Relaxed structures from a DFT study of the gas-phase oxidative addition Pt(CH3)2(CO) + H2O → PtH(CH3)2(OH)(CO)

They can include metastable forms and fragments. Learned potentials proposed many of the starting structures.

A free molecule (3 C, 8 H, 2 O and 1 Pt atoms, singlet), relaxed in ωB97X-D3(BJ):
14
pbc="F F F"
Pt 0.09 -0.512 -0.266
C 0.125 -0.011 1.718
H 0.74 0.872 1.943
H -0.909 0.197 2.041
H 0.509 -0.861 2.305
C -0.025 1.504 -0.745
H 0.383 1.765 -1.731
H 0.432 2.158 0.009
H -1.115 1.672 -0.748
C 0.065 -1.092 -2.194
O 0.081 -1.419 -3.274
H 1.44 0.198 -0.413
O -0.847 -2.196 0.201
H -0.968 -2.274 1.153

The reactants' complex (3 C, 8 H, 2 O and 1 Pt atoms, singlet), relaxed in ωB97X-D3(BJ):
14
pbc="F F F"
Pt -0.277 0.022 0.402
C 1.394 1.154 0.629
H 2.274 0.557 0.34
H 1.544 1.526 1.653
H 1.326 2.018 -0.051
C 0.306 -0.303 -1.559
H -0.532 -0.087 -2.254
H 1.156 0.308 -1.9
H 0.594 -1.362 -1.704
C -0.79 0.365 2.21
O -1.06 0.608 3.29
O -2.065 -1.284 -0.139
H -1.892 -2.179 0.186
H -1.98 -1.345 -1.102
